formula; space group; case; method; remark; magnetization M [μB per atom]
FeNi2O3; P-3m1; -0.8% biaxial strain in the (10-10) plane; vdW-DF-C09; not the ground state; 1.13